Relaxed structures from a DFT study of an O vacancy near the interface of HfSiO4 on Si(001)

They can include metastable forms and reference structures, such as a clean host or a free molecule. Learned potentials proposed many of the starting structures, and made any amorphous part.

A periodic cell (H4Hf19O87Si123, charge +2), relaxed in r2SCAN:
233
Lattice="10.8885 0 0 0 10.8885 0 -1.2979 0.0441 32.6726" pbc="T T T"
O 1.311 3.929 0.046
O 9.331 1.399 0.139
O 3.82 6.721 0.183
Si 0.324 5.196 0.439
Si 5.665 10.22 0.405
Si 7.498 8.658 0.608
Si 10.4 0.304 0.742
Si 8.218 2.482 0.687
Si 2.663 7.862 0.698
Si 2.344 2.861 0.753
Si 4.845 5.815 1.084
Si 6.548 1.206 1.752
Si 9.443 4.149 1.78
Si 3.911 9.497 1.84
Si 6.672 6.904 1.929
Si 9.234 9.54 1.927
Si 1.179 6.7 2.036
Si 1.118 1.382 2.058
Si 3.833 4.024 2.11
Si 5.293 2.601 3.232
Si 8.023 5.43 3.18
Si 10.633 8.14 3.23
Si 2.539 10.847 3.241
Si 10.668 2.807 3.329
Si 5.158 8.146 3.328
Si 7.895 10.888 3.303
Si 2.502 5.437 3.478
Si 6.636 4.052 4.549
Si 3.871 1.321 4.624
Si 9.284 1.392 4.621
Si 9.298 6.793 4.621
Si 1.145 9.496 4.584
Si 3.878 6.807 4.75
Si 6.571 9.511 4.667
Si 1.123 4.052 4.759
Si -0.217 10.889 5.935
Si 2.516 2.668 6.022
Si 7.949 2.733 5.992
Si 5.28 5.397 5.977
Si 10.641 5.459 6.028
Si 7.934 8.135 5.996
Si 2.474 8.181 6.026
Si 5.197 10.865 6.013
Si 6.578 1.363 7.331
Si 3.881 4.065 7.331
Si 9.309 9.53 7.307
Si 1.126 1.324 7.363
Si 9.29 4.083 7.38
Si 1.116 6.814 7.364
Si 6.588 6.774 7.374
Si 3.837 9.528 7.392
Si -0.232 2.709 8.715
Si 5.226 2.718 8.694
Si 2.501 5.438 8.67
Si 5.206 8.145 8.721
Si -0.244 8.179 8.696
Si 7.937 10.877 8.666
Si 7.938 5.431 8.752
Si 2.477 10.88 8.751
Si 9.26 1.347 10.05
Si 1.153 4.091 10.043
Si 3.87 1.38 10.056
Si 6.553 4.068 10.091
Si 3.82 6.789 10.07
Si 9.297 6.83 10.071
Si 1.104 9.504 10.084
Si 6.589 9.526 10.054
Si 7.89 2.678 11.436
Si 2.536 2.76 11.404
Si 5.182 5.444 11.429
Si -0.209 5.467 11.389
Si 2.46 8.142 11.446
Si 7.928 8.17 11.441
Si -0.28 10.871 11.397
Si 5.228 10.902 11.4
Si 1.136 1.363 12.64
Si 9.282 4.098 12.673
Si 3.862 9.54 12.726
Si 3.864 4.102 12.845
Si 1.106 6.79 12.841
Si 6.529 6.815 12.776
Si 9.267 9.541 12.818
Si 6.525 1.339 12.861
Si -0.201 2.737 13.937
Si 2.47 0.027 14.008
Si 7.888 5.388 14.046
Si 5.192 8.226 14.142
Si 2.5 5.457 14.214
Si -0.287 8.162 14.179
Si 7.885 10.853 14.221
Si 5.183 2.727 14.251
Si 9.349 1.439 15.312
Si 1.072 4.029 15.418
Si 9.116 6.814 15.435
Si 1.178 9.564 15.412
Si 3.684 1.369 15.51
Si 6.628 4.069 15.572
Si 3.883 6.853 15.557
Si 6.537 9.49 15.67
Si -0.097 0.193 16.633
Si -0.478 5.293 16.59
Si 5.654 5.865 16.717
Si 8.372 2.971 16.786
Si 2.756 8.508 16.817
Si 4.91 10.772 16.814
Si 2.031 2.451 16.886
Si 7.333 7.552 16.855
O 9.384 4.194 17.258
O 0.922 1.279 17.419
O 3.865 9.622 17.527
H 10.015 10.32 17.64
O 0.342 6.174 17.679
O 5.361 0.804 18.096
O 8.177 2.055 18.093
H 5.301 5.521 18.116
O 2.084 8.199 18.282
O 2.377 3.019 18.363
O 7.616 7.593 18.472
Hf 0.549 7.206 19.295
O 3.112 0.656 19.579
Si 4.745 1.013 19.569
O -0.37 0.503 19.834
O 9.877 8.612 19.754
Hf 3.164 9.431 19.847
Hf 1.453 2.095 19.913
Hf 8.783 1.775 19.95
O 9.767 5.934 19.98
O 5.036 2.48 20.149
O -0.166 3.289 20.113
O 4.117 7.758 20.134
O 4.23 5.08 20.183
O 7.445 0.452 20.312
Hf 8.219 7.365 20.321
O 1.231 9.281 20.287
O 1.869 6.314 20.374
O 8.277 3.69 20.451
Si -0.267 9.891 20.489
O 5.147 10.565 20.468
Si 9.681 4.434 20.687
Si 3.45 6.395 20.743
Si 4.158 3.638 20.903
O 2.639 3.153 21.058
O 7.561 9.044 21.266
Si 6.566 10.404 21.432
O 6.988 6.29 21.574
O 1.329 0.963 21.871
O 3.101 9.747 22.035
O 9.283 1.687 22.121
O -0.662 9.931 22.057
O 9.937 4.774 22.264
O 3.593 6.548 22.331
O 9.244 7.401 22.337
O 4.856 3.894 22.383
O 5.688 9.275 22.598
Si 2.595 0.28 22.683
O 6.85 0.594 22.667
O 3.808 1.295 22.887
Si 7.955 1.702 23.117
Hf 6.502 5.092 23.144
Si 9.604 6.063 23.193
Hf 7.307 8.052 23.18
Hf -0.249 0.434 23.293
O 7.249 3.142 23.305
Hf 4.081 8.213 23.285
O 5.706 6.993 23.858
Hf 4.574 2.677 24.036
O 8.175 5.904 23.992
O 2.016 8.018 24.01
O 1.783 10.914 24.084
O -0.041 6.213 24.197
O 8.827 1.046 24.372
O 7.779 9.166 24.682
Si 1.275 6.844 24.858
O 5.738 1.47 25.021
O 5.573 4.453 24.998
O -0.313 10.068 24.971
O 3.911 9.257 25.13
O 2.993 3.1 25.184
O 2.363 5.664 25.169
Hf 1.653 9.465 25.694
Hf 8.776 10.376 25.8
Si 2.46 4.333 26.058
O 0.932 7.689 26.201
Si 5.846 1.245 26.59
Si 4.478 9.409 26.636
O 1.066 4.2 26.898
Hf 5.828 4.542 26.92
O 7.331 0.725 27.002
O 9.72 1.189 27.023
O 4.884 10.923 26.992
O 5.672 8.395 27.065
O 5.595 2.665 27.328
O 3.584 4.551 27.294
O 1.079 10.573 27.264
O 3.152 9.155 27.516
O 8.909 9.26 27.452
O 7.694 4.755 27.579
Si 0.094 0.731 27.864
O 5.222 6.121 28.299
O 1.036 1.976 28.409
Si 5.767 7.662 28.524
Hf 8.291 1.136 28.741
Hf 0.524 4.055 28.729
O 9.491 3.221 28.904
Si 8.601 4.637 28.912
Si 8.401 8.941 28.938
O -0.942 5.619 28.99
O 7.323 7.706 28.99
O 3.474 0.819 29.081
Hf 3.572 5.056 29.214
O -0.688 0.309 29.26
O 7.739 10.296 29.538
Si 2.248 1.686 29.562
O 1.628 5.738 29.558
O 4.749 8.31 29.588
Hf 3.322 9.719 29.622
O 6.998 2.22 29.732
O 2.375 3.341 29.745
O 1.564 8.803 29.834
O -1.16 8.52 29.859
O 5.04 4.087 29.992
O 7.633 4.682 30.218
Hf 0.118 7.017 30.325
Si 6.487 3.535 30.503
O 1.508 0.733 30.656
Hf 0.193 10.101 30.744
O 3.857 10.199 31.532
O -0.917 6.044 31.682
H 6.625 8.189 31.949
O 0.562 8.301 31.993
O 6.265 3.286 32.07
O -0.995 10.64 32.146
H 1.867 2.273 32.373

A periodic cell (H4Hf19O87Si123, charge +2), relaxed in r2SCAN:
233
Lattice="10.8885 0 0 0 10.8885 0 -1.2979 0.0441 32.6726" pbc="T T T"
O 1.297 3.871 0.033
O 9.317 1.413 0.08
O 3.824 6.702 0.163
Si 0.345 5.166 0.419
Si 5.716 10.136 0.392
Si 8.197 2.511 0.6
Si 7.533 8.594 0.629
Si 10.379 0.332 0.73
Si 2.319 2.793 0.737
Si 2.664 7.834 0.695
Si 4.842 5.775 1.046
Si 6.557 1.195 1.686
Si 9.436 4.137 1.748
Si 3.917 9.475 1.815
Si 6.659 6.862 1.935
Si 9.254 9.53 1.912
Si 1.188 6.666 2.029
Si 1.089 1.369 2.081
Si 3.828 3.977 2.062
Si 5.296 2.571 3.194
Si 8.024 5.402 3.171
Si 10.647 8.121 3.216
Si 2.538 10.824 3.223
Si 10.645 2.805 3.326
Si 5.158 8.129 3.317
Si 7.896 10.883 3.266
Si 2.514 5.399 3.454
Si 6.635 4.02 4.53
Si 3.872 1.304 4.601
Si 9.275 1.375 4.61
Si 9.299 6.779 4.603
Si 1.154 9.471 4.574
Si 6.573 9.504 4.641
Si 1.12 4.039 4.746
Si 3.88 6.78 4.731
Si -0.215 10.871 5.917
Si 2.516 2.651 6.003
Si 7.942 2.711 5.984
Si 5.284 5.375 5.959
Si 10.643 5.449 6.016
Si 7.935 8.126 5.975
Si 2.479 8.154 6.015
Si 5.198 10.85 5.996
Si 1.127 1.307 7.347
Si 6.574 1.345 7.324
Si 3.881 4.048 7.317
Si 9.311 9.514 7.293
Si 9.29 4.067 7.364
Si 1.116 6.798 7.359
Si 6.591 6.759 7.355
Si 3.841 9.509 7.376
Si -0.23 2.694 8.701
Si 5.224 2.704 8.685
Si 2.503 5.421 8.661
Si 7.941 5.418 8.738
Si 5.21 8.128 8.708
Si -0.244 8.166 8.687
Si 2.479 10.863 8.736
Si 7.939 10.86 8.656
Si 9.261 1.333 10.039
Si 3.869 1.364 10.047
Si 1.154 4.074 10.034
Si 6.591 9.51 10.045
Si 6.554 4.057 10.08
Si 3.823 6.775 10.06
Si 9.298 6.815 10.062
Si 1.106 9.492 10.075
Si 2.537 2.746 11.398
Si 7.892 2.667 11.426
Si 5.185 5.431 11.422
Si -0.206 5.453 11.381
Si 2.462 8.13 11.437
Si 7.93 8.155 11.435
Si -0.277 10.86 11.389
Si 5.229 10.888 11.392
Si 1.137 1.351 12.637
Si 9.284 4.085 12.667
Si 3.863 9.529 12.721
Si 3.867 4.09 12.839
Si 1.109 6.776 12.834
Si 6.53 6.802 12.772
Si 9.27 9.529 12.81
Si 6.526 1.328 12.851
Si -0.199 2.726 13.935
Si 7.891 5.377 14.043
Si 2.473 10.906 14.007
Si 5.191 8.215 14.139
Si 5.186 2.716 14.248
Si 2.504 5.447 14.211
Si -0.282 8.15 14.172
Si 7.887 10.842 14.212
Si 9.349 1.426 15.308
Si 1.076 4.02 15.416
Si 9.119 6.805 15.432
Si 1.181 9.551 15.409
Si 3.686 1.363 15.51
Si 6.632 4.058 15.57
Si 3.884 6.844 15.559
Si 6.538 9.483 15.663
Si -0.096 0.18 16.628
Si -0.474 5.286 16.589
Si 5.66 5.858 16.716
Si 8.378 2.959 16.786
Si 2.758 8.503 16.822
Si 4.912 10.764 16.814
Si 2.029 2.441 16.89
Si 7.337 7.549 16.85
O 9.39 4.184 17.256
O 0.922 1.267 17.411
O 3.869 9.615 17.529
H 10.02 10.31 17.642
O 0.348 6.166 17.68
O 5.363 0.795 18.099
O 8.19 2.044 18.095
H 5.309 5.513 18.115
O 2.082 8.204 18.288
O 2.366 3.007 18.371
O 7.621 7.604 18.467
Hf 0.551 7.202 19.293
O 3.111 0.652 19.583
Si 4.744 1.009 19.57
O 9.886 8.621 19.749
O -0.357 0.505 19.845
Hf 1.451 2.088 19.928
Hf 3.167 9.43 19.866
Hf 8.786 1.774 19.956
O 9.764 5.94 19.975
O -0.162 3.291 20.122
O 4.117 7.753 20.136
O 5.034 2.477 20.151
O 4.226 5.075 20.198
O 7.438 0.462 20.321
Hf 8.224 7.385 20.318
O 1.239 9.277 20.307
O 8.281 3.689 20.442
O 1.868 6.31 20.378
Si -0.257 9.89 20.496
O 5.143 10.566 20.48
Si 9.681 4.44 20.683
Si 3.448 6.395 20.752
Si 4.157 3.63 20.912
O 2.642 3.137 21.076
O 7.559 9.058 21.278
Si 6.561 10.414 21.445
O 6.993 6.312 21.552
O 1.329 0.96 21.904
O 9.293 1.662 22.133
O 3.102 9.748 22.062
O -0.663 9.922 22.062
O 9.928 4.784 22.259
O 3.589 6.557 22.339
O 9.25 7.414 22.337
O 4.859 3.881 22.39
O 5.684 9.285 22.619
Si 2.587 0.272 22.723
O 6.845 0.608 22.676
O 3.799 1.275 22.985
Si 7.961 1.706 23.127
Hf 6.53 5.083 23.102
O 7.32 3.18 23.237
Si 9.604 6.073 23.191
Hf 7.308 8.06 23.19
Hf -0.267 0.418 23.308
Hf 4.082 8.206 23.315
O 5.712 7 23.851
O 8.172 5.929 23.988
O 1.991 8.002 24.018
Hf 4.609 2.695 24.062
O 1.753 10.886 24.112
O -0.05 6.202 24.205
O 8.818 1.045 24.394
O 7.752 9.167 24.719
O 5.646 4.474 24.94
Si 1.279 6.806 24.864
O 5.944 1.629 25.006
O -0.362 10.04 24.991
O 2.357 5.625 25.16
O 3.884 9.172 25.199
O 3.137 3.132 25.322
Hf 1.572 9.434 25.694
Hf 8.729 10.385 25.846
Si 2.574 4.384 26.16
O 0.943 7.636 26.223
Si 5.846 1.338 26.572
O 4.679 0.261 26.738
Si 4.425 9.576 26.663
Hf 5.98 4.549 26.847
O 1.219 4.166 27.03
O 7.254 0.705 27.093
O 9.695 1.175 27.072
O 5.564 2.727 27.338
O 3.702 4.792 27.328
O 5.717 8.81 27.295
O 0.943 10.416 27.32
O 7.861 4.622 27.546
O 8.821 9.276 27.519
O 3.167 9.237 27.603
Si 0.077 0.688 27.906
O 5.556 6.249 27.925
O 1.143 1.854 28.366
Si 5.798 7.738 28.498
Hf 8.284 1.224 28.788
Hf 0.711 3.953 28.869
Si 8.731 4.583 28.911
O 9.602 3.164 29.018
O -0.813 5.566 28.991
Si 8.373 9.027 29.036
O 3.591 0.747 29.121
Hf 3.82 5.685 29.134
O 7.226 7.87 29.208
O -0.692 0.35 29.327
O 4.446 7.736 29.488
Si 2.311 1.571 29.578
O 1.779 5.721 29.577
O 6.946 2.38 29.655
Hf 3.189 9.686 29.673
O 7.779 10.403 29.658
O 1.495 8.638 29.807
O -1.188 8.492 29.888
O 2.256 3.132 30.01
O 5.084 4.46 29.954
O 7.718 4.764 30.178
Hf 0.173 6.955 30.273
Si 6.476 3.712 30.441
O 1.668 0.362 30.521
Hf 0.11 9.988 30.749
O 3.995 9.98 31.49
O -0.853 6.012 31.668
O 6.25 3.362 31.997
H 6.643 8.131 31.961
O 0.551 8.288 32.008
O -0.96 10.683 32.161
H 1.782 2.119 32.364

A periodic cell (H4Hf19O87Si123, charge +1, net moment 1 μB), relaxed in r2SCAN:
233
Lattice="10.8885 0 0 0 10.8885 0 -1.2979 0.0441 32.6726" pbc="T T T"
O 1.215 3.91 0.038
O 9.25 1.419 0.145
Si 4.833 5.681 0.055
Si 5.664 10.234 0.43
Si 0.27 5.196 0.451
Si 7.445 8.605 0.59
Si 10.358 0.338 0.683
Si 8.13 2.487 0.682
Si 2.304 2.868 0.728
Si 2.584 7.883 0.658
Si 6.398 6.78 1.644
Si 6.502 1.209 1.771
Si 3.909 4.172 1.785
Si 9.364 4.163 1.75
Si 3.873 9.483 1.808
Si 9.205 9.534 1.847
Si 1.064 1.393 2.026
Si 1.154 6.699 2.033
Si 7.872 5.481 3.027
Si 5.194 2.684 3.098
Si 5.158 8.084 3.207
Si 10.588 8.146 3.183
Si 2.49 10.846 3.188
Si 10.613 2.819 3.29
Si 2.562 5.387 3.329
Si 7.884 10.875 3.263
Si 3.825 1.364 4.525
Si 6.577 4.066 4.453
Si 9.199 6.794 4.51
Si 1.1 9.499 4.536
Si 9.245 1.395 4.581
Si 6.517 9.48 4.569
Si 1.125 4.083 4.652
Si 3.85 6.799 4.652
Si 7.89 2.749 5.923
Si 5.239 5.404 5.915
Si 10.593 5.468 5.916
Si 7.885 8.141 5.935
Si 5.166 10.882 5.911
Si 10.636 10.893 5.897
Si 2.471 2.68 5.957
Si 2.447 8.169 5.951
Si 1.094 1.334 7.309
Si 6.531 1.365 7.261
Si 3.844 4.07 7.27
Si 9.258 4.094 7.295
Si 1.067 6.815 7.282
Si 6.55 6.775 7.315
Si 3.807 9.539 7.302
Si 9.266 9.528 7.252
Si 5.189 2.721 8.648
Si 2.457 5.444 8.614
Si -0.276 8.181 8.648
Si 7.897 10.884 8.618
Si -0.27 2.719 8.662
Si 7.911 5.435 8.699
Si 5.17 8.158 8.665
Si 2.451 10.882 8.696
Si 3.837 1.378 10.01
Si 9.228 1.353 10
Si 1.118 4.094 9.994
Si 6.526 4.071 10.04
Si 3.785 6.8 10.013
Si 9.267 6.831 10.024
Si 1.079 9.507 10.034
Si 6.553 9.531 10.006
Si 5.196 0.017 11.374
Si 7.864 2.682 11.408
Si 2.504 2.764 11.374
Si -0.237 5.469 11.359
Si 5.154 5.453 11.392
Si 2.435 8.149 11.419
Si 7.898 8.173 11.408
Si -0.306 10.876 11.365
Si 1.112 1.364 12.616
Si 9.257 4.103 12.646
Si 6.5 6.821 12.75
Si 3.841 9.542 12.708
Si 6.497 1.34 12.83
Si 3.841 4.109 12.812
Si 1.082 6.788 12.808
Si 9.239 9.541 12.785
Si -0.223 2.744 13.933
Si 2.45 0.031 14.008
Si 7.866 5.391 14.041
Si 5.174 8.233 14.146
Si 5.163 2.734 14.235
Si 2.482 5.466 14.203
Si -0.31 8.157 14.158
Si 7.854 10.848 14.204
Si 9.318 1.431 15.285
Si 1.066 4.03 15.41
Si 9.094 6.818 15.428
Si 1.156 9.549 15.393
Si 3.674 1.38 15.502
Si 6.612 4.067 15.567
Si 3.861 6.864 15.558
Si 6.527 9.489 15.684
Si -0.132 0.175 16.601
Si -0.486 5.299 16.595
Si 5.63 5.861 16.721
Si 8.367 2.954 16.8
Si 2.736 8.527 16.84
Si 4.899 10.792 16.838
Si 2.007 2.436 16.899
Si 7.327 7.537 16.901
O 9.376 4.189 17.238
O 0.9 1.256 17.343
O 3.849 9.643 17.519
H 9.987 10.319 17.627
O 0.321 6.184 17.683
O 5.347 0.823 18.123
O 8.206 2.037 18.104
H 5.256 5.496 18.11
O 2.057 8.226 18.295
O 2.35 2.978 18.38
O 7.629 7.547 18.51
Hf 0.567 7.182 19.328
O 3.135 0.658 19.629
Si 4.768 1.015 19.62
O 9.898 8.582 19.788
O -0.325 0.468 19.851
Hf 3.181 9.437 19.937
Hf 8.824 1.735 19.977
Hf 1.502 2.116 20.019
O 9.797 5.905 20.02
O 4.141 7.751 20.098
O 5.073 2.465 20.24
O -0.126 3.282 20.167
O 7.486 0.41 20.322
O 4.321 5.066 20.266
O 1.931 6.271 20.339
O 8.309 3.654 20.449
Hf 8.228 7.314 20.39
O 1.254 9.227 20.364
Si -0.245 9.86 20.529
O 5.181 10.556 20.494
Si 9.696 4.408 20.735
Si 3.503 6.391 20.752
Si 4.233 3.64 21.025
O 2.691 3.19 21.114
O 7.582 9.012 21.295
Si 6.601 10.386 21.468
O 7.031 6.241 21.669
O 1.37 0.967 21.908
O 9.313 1.68 22.119
O 3.152 9.782 22.079
O -0.644 9.926 22.09
O 9.931 4.752 22.311
O 3.608 6.597 22.332
O 9.28 7.383 22.363
O 4.888 3.901 22.519
O 5.72 9.269 22.63
Si 2.645 0.314 22.745
O 6.888 0.602 22.676
O 3.812 1.373 22.956
Si 8.001 1.699 23.139
Si 9.647 6.057 23.239
Hf 7.338 8.035 23.228
Hf -0.208 0.415 23.343
Hf 6.543 5.067 23.333
O 7.329 3.147 23.381
Hf 4.12 8.212 23.355
O 5.727 6.989 23.922
O 1.825 0.032 24.128
O 8.234 5.933 24.073
O 2.071 8.017 24.05
Hf 4.538 2.714 24.223
O 0.034 6.203 24.196
O 8.884 1.032 24.371
O 7.816 9.187 24.683
Si 1.324 6.846 24.907
O -0.265 10.054 24.987
O 5.653 1.372 25.071
O 5.604 4.418 25.189
O 3.968 9.243 25.183
O 2.424 5.696 25.256
O 2.994 3.149 25.38
Hf 1.726 9.459 25.756
Hf 8.834 10.369 25.831
O 0.934 7.708 26.222
Si 2.495 4.422 26.25
Si 5.881 1.15 26.636
Si 4.518 9.291 26.711
O 7.424 0.752 26.963
O 9.809 1.21 26.975
O 1.038 4.31 26.972
O 5.618 8.16 27.09
O 5.071 10.745 27.11
Hf 5.693 4.468 27.204
O 1.18 10.654 27.248
O 5.574 2.547 27.372
O 8.94 9.207 27.427
O 3.559 4.649 27.501
O 3.141 9.137 27.533
Si 0.184 0.806 27.842
O 7.593 4.739 27.764
O 1.112 2.047 28.414
Hf 8.383 1.132 28.727
O 5.168 6.148 28.699
Si 5.775 7.666 28.654
Hf 0.558 4.111 28.814
O 9.528 3.223 28.923
Si 8.453 8.913 28.931
O 3.545 0.887 29.044
Si 8.614 4.624 29.018
O 7.359 7.702 29.024
O -0.947 5.624 29.078
O -0.61 0.335 29.207
O 7.826 10.29 29.503
Si 2.311 1.717 29.573
O 4.871 8.58 29.608
O 5.167 3.848 29.739
Hf 3.632 5.062 29.704
O 1.607 5.725 29.668
Hf 3.331 9.819 29.678
O 7.125 2.11 29.819
O -1.093 8.52 29.827
O 2.397 3.334 29.909
O 1.617 8.779 29.953
O 7.69 4.585 30.36
Hf 0.175 7.035 30.438
Si 6.531 3.425 30.509
O 1.598 0.656 30.582
Hf 0.188 10.109 30.735
O 3.872 10.302 31.557
O -0.959 6.088 31.729
H 6.589 8.304 31.883
O 6.129 3.228 32.05
O -1.038 10.822 32.029
O 0.351 8.45 32.077
H 1.683 2.182 32.309
O 2.242 6.824 32.532

A periodic cell (H4Hf19O87Si123, charge +1, net moment 1 μB), relaxed in r2SCAN:
233
Lattice="10.8885 0 0 0 10.8885 0 -1.2979 0.0441 32.6726" pbc="T T T"
O 1.273 3.863 0.043
O 3.72 6.727 0.021
O 9.295 1.418 0.092
Si 0.333 5.159 0.442
Si 5.719 10.135 0.416
Si 8.176 2.51 0.615
Si 4.901 5.673 0.574
Si 10.366 0.343 0.734
Si 2.649 7.828 0.689
Si 7.513 8.562 0.651
Si 2.327 2.805 0.752
Si 6.539 1.201 1.701
Si 9.408 4.146 1.753
Si 3.904 9.469 1.815
Si 6.523 6.823 1.865
Si 9.239 9.531 1.902
Si 3.862 4.065 1.963
Si 1.182 6.668 2.04
Si 1.077 1.38 2.079
Si 7.963 5.434 3.122
Si 5.257 2.613 3.151
Si 10.633 8.127 3.209
Si 2.523 10.828 3.213
Si 10.632 2.815 3.324
Si 5.169 8.125 3.299
Si 7.888 10.886 3.266
Si 2.535 5.379 3.416
Si 6.615 4.032 4.504
Si 3.856 1.33 4.573
Si 9.262 1.385 4.605
Si 9.259 6.786 4.572
Si 1.14 9.478 4.567
Si 6.544 9.513 4.629
Si 1.117 4.065 4.725
Si 3.868 6.786 4.703
Si 5.267 5.386 5.942
Si -0.227 10.879 5.91
Si 2.498 2.665 5.986
Si 7.922 2.726 5.968
Si 10.618 5.46 5.988
Si 7.915 8.14 5.959
Si 2.471 8.156 5.996
Si 5.186 10.876 5.976
Si 1.117 1.318 7.336
Si 6.557 1.36 7.314
Si 3.868 4.058 7.303
Si 9.276 4.081 7.346
Si 1.098 6.807 7.337
Si 6.577 6.767 7.341
Si 9.296 9.521 7.282
Si 3.83 9.523 7.353
Si 2.487 5.431 8.644
Si 7.925 10.871 8.643
Si -0.243 2.705 8.687
Si 5.212 2.717 8.678
Si 7.929 5.428 8.726
Si 5.197 8.141 8.692
Si -0.254 8.175 8.675
Si 2.469 10.871 8.722
Si 9.251 1.343 10.028
Si 3.859 1.371 10.037
Si 1.143 4.083 10.024
Si 3.81 6.786 10.045
Si 6.58 9.518 10.034
Si 6.544 4.067 10.072
Si 9.289 6.823 10.052
Si 1.096 9.5 10.064
Si 7.883 2.676 11.418
Si 2.527 2.753 11.388
Si 5.174 5.443 11.412
Si -0.216 5.461 11.373
Si 2.454 8.138 11.429
Si 7.921 8.164 11.426
Si -0.286 10.869 11.38
Si 5.22 10.896 11.384
Si 1.13 1.358 12.632
Si 9.277 4.093 12.662
Si 3.856 9.536 12.716
Si 6.518 1.334 12.845
Si 3.859 4.098 12.831
Si 1.101 6.783 12.827
Si 6.523 6.809 12.766
Si 9.262 9.536 12.803
Si -0.203 2.734 13.931
Si 2.467 0.023 14.004
Si 7.885 5.382 14.04
Si 5.187 8.223 14.136
Si 5.18 2.723 14.243
Si 2.498 5.453 14.206
Si -0.289 8.156 14.167
Si 7.88 10.848 14.209
Si 9.345 1.432 15.303
Si 1.074 4.023 15.417
Si 9.115 6.809 15.43
Si 1.176 9.555 15.408
Si 3.683 1.366 15.509
Si 6.628 4.061 15.571
Si 3.88 6.851 15.555
Si 6.536 9.487 15.666
Si -0.101 0.185 16.624
Si -0.477 5.288 16.586
Si 5.655 5.863 16.714
Si 8.378 2.96 16.788
Si 2.756 8.508 16.822
Si 4.91 10.769 16.817
Si 2.028 2.442 16.893
Si 7.337 7.549 16.857
O 9.386 4.188 17.257
O 0.919 1.268 17.41
O 3.867 9.621 17.535
H 10.012 10.321 17.641
O 0.345 6.166 17.681
O 5.363 0.799 18.105
O 8.202 2.043 18.101
H 5.3 5.518 18.113
O 2.084 8.205 18.292
O 2.37 2.998 18.378
O 7.627 7.593 18.476
Hf 0.562 7.192 19.297
O 3.122 0.647 19.598
Si 4.755 1.005 19.581
O 9.899 8.61 19.756
O -0.338 0.492 19.851
Hf 1.467 2.083 19.942
Hf 3.178 9.424 19.872
Hf 8.803 1.761 19.959
O 9.776 5.928 19.983
O -0.147 3.284 20.131
O 4.128 7.746 20.133
O 5.048 2.467 20.174
O 4.249 5.066 20.219
O 7.457 0.446 20.32
Hf 8.233 7.369 20.327
O 1.253 9.262 20.324
O 8.295 3.675 20.445
O 1.886 6.295 20.371
Si -0.244 9.878 20.506
O 5.158 10.559 20.483
Si 9.691 4.428 20.692
Si 3.464 6.388 20.757
Si 4.176 3.624 20.939
O 2.658 3.135 21.089
O 7.571 9.045 21.282
Si 6.577 10.404 21.45
O 7.013 6.292 21.57
O 1.345 0.954 21.915
O 9.309 1.651 22.133
O 3.122 9.749 22.071
O -0.651 9.912 22.07
O 9.938 4.774 22.267
O 3.596 6.56 22.343
O 9.267 7.405 22.341
O 4.872 3.876 22.419
O 5.7 9.279 22.624
Si 2.604 0.269 22.737
O 6.862 0.605 22.674
O 3.807 1.283 23.005
Si 7.981 1.699 23.132
Hf 6.551 5.071 23.139
O 7.356 3.18 23.247
Si 9.624 6.067 23.198
Hf 7.323 8.051 23.198
Hf -0.251 0.403 23.322
Hf 4.098 8.202 23.33
O 5.726 6.993 23.86
O 8.196 5.93 24.004
O 2.012 7.994 24.026
Hf 4.601 2.702 24.102
O 1.771 10.877 24.125
O -0.022 6.19 24.201
O 8.836 1.033 24.395
O 7.769 9.163 24.716
Si 1.299 6.801 24.874
O 5.951 1.624 25.004
O 5.666 4.466 24.979
O -0.344 10.027 24.993
O 2.38 5.627 25.186
O 3.908 9.152 25.212
O 3.136 3.137 25.359
Hf 1.598 9.425 25.718
Hf 8.751 10.37 25.859
Si 2.574 4.391 26.203
O 0.948 7.633 26.227
Si 5.862 1.32 26.572
O 4.685 0.252 26.727
Si 4.433 9.566 26.682
Hf 5.964 4.538 26.906
O 1.2 4.177 27.037
O 7.27 0.685 27.083
O 9.712 1.163 27.063
O 5.573 2.698 27.349
O 5.726 8.82 27.329
O 0.953 10.416 27.321
O 3.689 4.781 27.381
O 8.836 9.248 27.512
O 7.847 4.627 27.59
O 3.163 9.229 27.605
Si 0.093 0.692 27.91
O 5.531 6.26 27.936
O 1.159 1.857 28.365
Si 5.802 7.735 28.525
Hf 8.303 1.203 28.789
Hf 0.721 3.959 28.887
Si 8.748 4.578 28.94
O 9.619 3.157 29.012
O -0.802 5.563 29.019
Si 8.394 9.001 29.035
O 3.604 0.741 29.119
Hf 3.832 5.673 29.211
O 7.248 7.842 29.206
O -0.682 0.346 29.321
O 4.461 7.741 29.524
Si 2.328 1.57 29.578
O 1.781 5.713 29.592
O 7.79 10.378 29.64
O 6.98 2.347 29.665
Hf 3.203 9.686 29.708
O 5.143 4.406 29.874
O -1.164 8.486 29.884
O 1.521 8.63 29.86
O 2.28 3.132 30.005
O 7.752 4.729 30.221
Hf 0.194 6.955 30.331
Si 6.503 3.678 30.449
O 1.676 0.36 30.514
Hf 0.111 9.994 30.774
O 4.003 10 31.503
O -0.86 6.011 31.689
O 6.229 3.336 31.993
H 6.63 8.176 31.957
O 0.469 8.333 32.044
O -0.984 10.739 32.133
H 1.731 2.096 32.36
